| formula | space group | system | functional | CBM depth below vacuum [eV] |
|---|---|---|---|---|
| NaBeSb | P63/mmc | (11-20) surface, 8.3 Å film | PBEsol | 3.3 |